Computed values

With DFT-HSE06, we obtain for orthorhombic InZnSbTe (Pmn2_1, no. 31) a position of the strongest Raman peak above 50 cm⁻¹ (HSE06) of 107 cm^-1, an absolute Raman efficiency of the dominant line above 50 cm⁻¹ at the HSE06 level of 3782.0 10⁻⁹ per cm and steradian, a HSE06 differential Raman cross section per unit volume summed over all non-LO lines above 50 cm⁻¹ of 6567.0 10⁻⁹ per cm and steradian, an area of the most intense Raman band as a percentage of the total spectral area (HSE06) of 58 % and a HSE06 maximum zone-center phonon frequency without the non-analytical term correction of 198 cm^-1.

Calculations on monoclinic Nb2Mg2O7 (C2/m, no. 12) with DFT-HSE06 yield a position of the strongest Raman peak above 50 cm⁻¹ (HSE06) of 905 cm^-1, an absolute Raman efficiency of the dominant line above 50 cm⁻¹ at the HSE06 level of 185.3 10⁻⁹ per cm and steradian, a HSE06 differential Raman cross section per unit volume summed over all non-LO lines above 50 cm⁻¹ of 438.9 10⁻⁹ per cm and steradian, an area of the most intense Raman band as a percentage of the total spectral area (HSE06) of 42 % and a HSE06 maximum zone-center phonon frequency without the non-analytical term correction of 937 cm^-1.